Simulation summary

WTi<sub>4</sub>C<sub>5</sub> (#166) (+3.6% [0001] uniaxial strain) was studied in GFN1-xTB (tight binding), where its strain energy equals 12.54 meV per atom and its uniaxial normal stress (compression negative) equals 11.42 GPa.
Ru<sub>3</sub>Rh (#221) (+3% biaxial strain parallel to (110), zero out-of-plane strain) was studied in PET-MAD-S 1.6 (machine-learned potential), where its strain energy equals 46.21 meV per atom and its average in-plane stress (tensile positive) equals 17.13 GPa.
HfSnSi<sub>2</sub>O<sub>8</sub> (#119) (-1% isotropic strain within the (110) plane) was studied in SevenNet-l3i5 (machine-learned potential), where its strain energy equals 2.104 meV per atom and its average in-plane stress (tensile positive) equals -3.083 GPa.
hexagonal-diamond Ge (P63/mmc) (+4.5% shear strain between [1-100] and [0001]) was studied in Tersoff (force field), where its strain energy equals 7.596 meV per atom and its shear stress τ equals 2.367 GPa.
ordered In<sub>0.5</sub>Ga<sub>0.5</sub>N (#156) (-1.2% [1-100] uniaxial strain) was studied in GFN1-xTB (tight binding), where its strain energy equals 0.699 meV per atom and its uniaxial normal stress (compression negative) equals -1.260 GPa.
ordered Hf<sub>0.5</sub>Zr<sub>0.5</sub>As<sub>2</sub> (#31) (+3% biaxial strain parallel to (100), zero out-of-plane strain) was studied in MACE-MPA-0 (machine-learned potential), where its strain energy equals 23.73 meV per atom and its average in-plane stress (tensile positive) equals 6.200 GPa.
Within PET-OMat-S (machine-learned potential), YScInN<sub>3</sub> (#107) (+3% isotropic strain within the (110) plane) is found to have a strain energy of 18.27 meV per atom and an average in-plane stress (tensile positive) of 6.676 GPa.
Within DFT-PBEsol, Na2Cu4S3 (C2/m) (-2.4% biaxial strain in the (010) plane) is found to have a strain energy of 6.032 meV per atom and an average in-plane stress (tensile positive) of -2.625 GPa.
TiV2NbO8 (Pm) (+3% uniaxial strain along [001]) was studied in PET-OMat-S (machine-learned potential) (remark: doubtful: it relaxed to a cell whose proportions differ from the given one's by over 8%), where its strain energy equals 1.375 meV per atom and its uniaxial normal stress (compression negative) equals 0.625 GPa.
Within GFN1-xTB (tight binding), Ga4NPAs2 (I-4) (-1% biaxial strain in the (001) plane) is found to have a strain energy of 1.346 meV per atom and an average in-plane stress (tensile positive) of -1.063 GPa.
Within MACE-MPA-0 (machine-learned potential), La<sub>4</sub>Rh<sub>3</sub> (#220) (+1.5% biaxial strain parallel to (110), zero out-of-plane strain) is found to have a strain energy of 4.921 meV per atom and an average in-plane stress (tensile positive) of 1.922 GPa.
ordered Hg<sub>0.5</sub>Zn<sub>0.5</sub>Se (#156) (+2% biaxial strain parallel to (0001), zero out-of-plane strain) was studied in DFT-PBE, where its strain energy equals 6.033 meV per atom and its average in-plane stress (tensile positive) equals 1.957 GPa.
chloromagnesite (MgCl<sub>2</sub>) (+1.2% isotropic strain within the (0001) plane) was studied in PBE+D2, where its strain energy equals 1.650 meV per atom and its average in-plane stress (tensile positive) equals 0.944 GPa.
MnP-type PtSi (-3.6% isotropic strain within the (001) plane) was studied in SevenNet-l3i5 (machine-learned potential), where its strain energy equals 20.13 meV per atom and its average in-plane stress (tensile positive) equals -6.070 GPa.
Within GFN1-xTB (tight binding), CoNi<sub>3</sub>Si<sub>4</sub> (#6) (+1.5% isotropic strain within the (010) plane) is found to have a strain energy of 2.005 meV per atom and an average in-plane stress (tensile positive) of 1.637 GPa.
Within PET-OMAD-S (machine-learned potential), ordered TlInI<sub>0.5</sub>Cl<sub>0.5</sub>Br (#99) (-2.4% [110] uniaxial strain) is found to have a strain energy of 1.437 meV per atom and a uniaxial normal stress (compression negative) of -0.631 GPa.